First-principles data

According to r2SCAN meta-GGA, a (10$\bar{1}$0)-oriented surface of trigonal Pb$_6$Se$_5$Te (space group P$\bar{3}$m1) (7.5 Å film) has a mean nearest-neighbour distance of 2.863 Å, a height difference between the highest and lowest nuclei in the film of 6.573 Å and a shortest interatomic distance of 2.820 Å. At the DFT (PBEsol) level, the (001) surface of Fe8Sn (space group I4/mmm) (3.6 Å film) shows a mean nearest-neighbour distance of 2.430 Å, a height difference between the highest and lowest nuclei in the film of 2.983 Å and a shortest interatomic distance of 2.366 Å. At the r2SCAN meta-GGA level, a (0001)-oriented surface of rhombohedral Ta$_4$Mo (space group R$\bar{3}$m) (14.1 Å film) shows a mean nearest-neighbour distance of 2.733 Å, a height difference between the highest and lowest nuclei in the film of 12.79 Å and a shortest interatomic distance of 2.626 Å. According to r2SCAN meta-GGA, a (11$\bar{2}$0)-oriented surface of trigonal BaTlAs (space group P3m1) (11.5 Å film) has a mean nearest-neighbour distance of 2.989 Å, a height difference between the highest and lowest nuclei in the film of 9.712 Å and a shortest interatomic distance of 2.801 Å. According to r2SCAN meta-GGA, a (110)-oriented surface of tetragonal CuInSn$_2$ (space group P4/mmm) (9.1 Å film) has a mean nearest-neighbour distance of 2.843 Å, a height difference between the highest and lowest nuclei in the film of 7.064 Å and a shortest interatomic distance of 2.642 Å. At the r2SCAN meta-GGA level, a (001)-oriented surface of orthorhombic Mg$_5$Pt$_6$In (space group Immm) (12.5 Å film) shows a mean nearest-neighbour distance of 2.707 Å, a height difference between the highest and lowest nuclei in the film of 11.00 Å and a shortest interatomic distance of 2.619 Å. At the r2SCAN meta-GGA level, a (0001)-oriented surface of hexagonal ZrZn$_3$ (space group P6$_3$/mmc) (10.8 Å film) shows a mean nearest-neighbour distance of 2.679 Å, a height difference between the highest and lowest nuclei in the film of 8.735 Å and a shortest interatomic distance of 2.623 Å. According to r2SCAN meta-GGA, a (110)-oriented surface of tetragonal Pt$_2$Ni$_3$ (space group I4/mmm) (7.6 Å film) has a mean nearest-neighbour distance of 2.438 Å, a height difference between the highest and lowest nuclei in the film of 5.767 Å and a shortest interatomic distance of 2.337 Å.